HSE06 gives tetragonal HgZn$_{2}$STe$_{2}$ (space group I$\bar{4}$m2, No. 119) a mean atomic volume of 28 Å3/atom.
LDA gives rock-salt CaO (space group Fm-3m) (+2% biaxial strain in the (110) plane, other dimensions held) an energy relative to the unstrained structure of 9.806 meV per atom and a mean in-plane normal stress in the tension-positive convention of 5.704 GPa.
PBE0 gives orthorhombic Al$_{2}$PSb (space group Pmc2$_{1}$, No. 26) a calculated minimum direct band gap of 2.110 eV.
HSE06 predicts that delafossite silver aluminate (space group R$\bar{3}$m, No. 166) has a calculated minimum direct band gap of 4.185 eV.
r²SCAN+D3(BJ) predicts that rhombohedral Ga$_{2}$TeSe (space group R3m, No. 160) has a formation energy from the elements of -0.5 eV/atom.
LDA predicts that tetragonal Ti$_{3}$CN$_{2}$ (space group I4/mmm, No. 139) has an electronic density of states near the Fermi level (within about 0.2 eV) of 0.339 states/eV per atom.
PBEsol gives tetragonal Sc$_{3}$Pd$_{2}$Au (space group P4/mmm, No. 123) (remark: without LO-TO splitting) a top zone-centre optical mode of 233 cm^-1.
r2SCAN predicts that rhombohedral BiFeB$_{2}$O$_{6}$ (space group R$\bar{3}$, No. 148) (remark: not the ground state; doubtful: two programs disagree under PBEsol) has a conduction-band effective mass of 2.21 m₀.
HISS+SOC gives rhombohedral CsAcTe$_{2}$ (space group R$\bar{3}$m, No. 166) a calculated E$_{g}$ of 2.4 eV.
MACE-MPA-0 (machine-learned potential) gives tetragonal LaRhAsO (space group P4/nmm, No. 129) a formation energy from the elements of -2.0 eV/atom.
PBEsol gives hexagonal Hf$_{2}$BSe (space group P6$_{3}$/mmc, No. 194) an intrinsic resistivity at 300 K of 27 micro-ohm cm.
PBEsol predicts that monoclinic ZnMoS$_{4}$ (space group P2/c, No. 13) has a G$_{H}$ of 14.25 GPa, a Hill-averaged Young's modulus of 35.96 GPa, a Voigt-Reuss-Hill Poisson ratio ν$_{VRH}$ of 0.261, a polycrystalline longitudinal sound velocity of 3.320 km/s, a transverse elastic wave velocity in the polycrystal of 1.887 km/s and a Θ$_{D}$ (elastic) of 230.0 K.
mTASK gives rhombohedral Pb$_{3}$MgSe$_{2}$Te$_{2}$ (space group R3m, No. 160) (+1% biaxial strain in the (10-10) plane) a calculated minimum direct band gap of 1.916 eV.
HSE06 gives orthorhombic InBiO$_{4}$ (space group Cmcm, No. 63) (remark: without LO-TO splitting) a top zone-centre optical mode of 715 cm^-1.
r2SCAN predicts that CaBiS2Br (space group C2/m) (+3% biaxial strain in the (010) plane) has a unit-cell edge length a of 13.83 Å, a unit-cell parameter b of 4.013 Å, a lattice parameter c of 10.43 Å, a mass per unit volume of 4.510 g/cm³, a ⟨d$_{NN}$⟩ of 2.718 Å and a minimum first-shell coordination distance d$_{min}$ of Br of 2.863 Å.
PET-OMAD-S (machine-learned potential) gives CuAu-ordered GaAlN$_{2}$ (+1.12% shear strain between [100] and [001]) (remark: without LO-TO splitting) a top zone-centre optical mode of 679 cm^-1.
r²SCAN+D3(BJ) predicts that rhombohedral TaS$_{2}$H (space group R3m, No. 160) has a unit-cell edge length a of 3.324 Å, a lattice parameter c of 18.83 Å, a mass per unit volume of 6.804 g/cm³ and a ⟨d$_{NN}$⟩ of 2.216 Å.
r²SCANh predicts that Hg2Mg4SeTe5 (space group P3m1) (+1.6% uniaxial strain along [11-20]) has a calculated minimum direct band gap of 0.719 eV.
LDA gives tetragonal ZrCu$_{2}$Ga$_{2}$ (space group I4/mmm, No. 139) an electronic density of states near the Fermi level (within about 0.2 eV) of 0.421 states/eV per atom.
HSE06 gives hexagonal NaLuO$_{2}$ (space group P6$_{3}$/mmc, No. 194) (+2% uniaxial strain along [1-100], other dimensions held) a calculated minimum direct band gap of 5.143 eV.
r2SCAN gives rhombohedral KRbCdSnCl$_{6}$ (space group R3, No. 146) (remark: doubtful: the cell and its end members may not have kept one structure) an excess enthalpy over a mechanical mixture of R$\bar{3}$ Rb$_{2}$CdSnCl$_{6}$ and R$\bar{3}$ K$_{2}$CdSnCl$_{6}$ of 1.121 meV per atom.
PET-OMAD-S (machine-learned potential) gives tetragonal SrCaMo$_{2}$O$_{8}$ (space group I$\bar{4}$, No. 82) a Θ$_{D}$ (elastic) of 378.6 K.
r2SCAN predicts that rhombohedral SrAuZnGa (space group R3m, No. 160) has a mass per unit volume of 7.395 g/cm³, a ⟨d$_{NN}$⟩ of 2.785 Å, a unit-cell edge length a of 4.448 Å, a lattice parameter c of 16.50 Å and an average nearest-neighbor distance at the 6-coordinate Au site of 2.685 Å.
GW (G₀W₀@r²SCAN) predicts that cubic Au$_{3}$TaS$_{4}$ (space group P$\bar{4}$3m, No. 215) has a calculated E$_{g}$ of 1.2 eV.